Simulation summary

Compound; Space group; Case; Theory; Remark; Result; measured
arsenic anhydride; #43; -; DFT-PBEsol; doubtful; hole mass (harmonic mean over directions) 7.518 m_e; -
YGaAl4N6; Cm; -0.5% biaxial strain in the (001) plane; DFT-PBE; doubtful; hole mass (harmonic mean over directions) 3.140 m_e; -
4H-carborundum; -; (11-20) biaxial strain, ε∥ = +1.6%, ε⊥ = 0; GFN1-xTB (tight binding); -; "hole mass (harmonic mean over directions) 0.991 m_e; energy relative to the unstrained cell 8.869 meV/atom; mean in-plane stress, positive in tension 7.630 GPa"; unstrained SiC (4H, P63mc): hole mass 1 m_e (300 K)
Zn3O2S; Imm2; -; DFT (LDA); doubtful; hole mass (harmonic mean over directions) 0.345 m_e; -
ordered BaZr0.5Ti0.5O3; #123; (100) biaxial strain, ε∥ = +1%, ε⊥ = 0; DFT-PBEsol; doubtful; hole mass (harmonic mean over directions) 1.179 m_e; -
Si2C3; #119; -; GFN1-xTB (tight binding); doubtful; hole mass (harmonic mean over directions) 0.950 m_e; -
Sc2Se2Te; -; sheet, under an in-plane biaxial strain of -1.5%; GLLB-SC; -; hole mass (harmonic mean over directions) 0.341 m_e; -
Y2Sc4GaN7; R3m; -; LAK; -; hole mass (harmonic mean over directions) 0.622 m_e; -
mercury diiodide; -; sheet; GLLB-SC; doubtful; hole mass (harmonic mean over directions) 0.862 m_e; -
LiLu4ScS8; F-43m; -; LAK; -; hole mass (harmonic mean over directions) 0.789 m_e; -
Li2ZrF6; P-31m; +1% biaxial strain in the (0001) plane; DFT-PBEsol; doubtful; hole mass (harmonic mean over directions) 2.119 m_e; -
zinc chromite; #141; +2.25% (001) biaxial strain; DFT (LDA); -; "hole mass (harmonic mean over directions) 2.332 m_e; largest spin moment on one atom 2.562 μB"; -
GaAl2As3; #9; -; DFT (r2SCAN); -; hole mass (harmonic mean over directions) 0.223 m_e; -
Ba2HfPbO6; #123; -; DFT-PBEsol; doubtful; hole mass (harmonic mean over directions) 0.820 m_e; -
Mg2ZnO3; #187; +1% (0001) biaxial strain; mBJ; -; hole mass (harmonic mean over directions) 2.748 m_e; -
ordered ScIn0.5Ga0.5O3; #146; -; DFT-PBEsol; doubtful; hole mass (harmonic mean over directions) 2.225 m_e; -
ScInGa2O6; #146; -1.5% (0001) biaxial strain; DFT-PBE; doubtful; hole mass (harmonic mean over directions) 2.109 m_e; -
boron nitride; #187; +4.5% (0001) biaxial strain; vdW-DF; doubtful; hole mass (harmonic mean over directions) 1.068 m_e; -
cubic barium zirconium oxide; #221; -1.5% (001) biaxial strain; AM05; doubtful; hole mass (harmonic mean over directions) 1.191 m_e; -
ilmenite CdTiO3; R-3; -; RPBE; doubtful; hole mass (harmonic mean over directions) 1.657 m_e; -
Br2Cl3F3; #8; (001) biaxial strain, ε∥ = +2.25%, ε⊥ = 0; PBE+D3(BJ); -; "hole mass (harmonic mean over directions) 3.759 m_e; energy relative to the unstrained cell 0.516 meV/atom; mean in-plane stress, positive in tension 0.382 GPa"; -
rhombohedral barium metatitanate; -; +1.5% strain applied along the [0001] axis; DFT-PBEsol; doubtful; hole mass (harmonic mean over directions) 1.179 m_e; -
YScAl2N4; #25; -3% (001) biaxial strain; PW91; -; hole mass (harmonic mean over directions) 0.438 m_e; -
PbGe4Se3Te2; #160; +2.4% (0001) biaxial strain; DFT (LDA); doubtful: the gap is so narrow that the bands may be inverted; hole mass (harmonic mean over directions) 0.128 m_e; -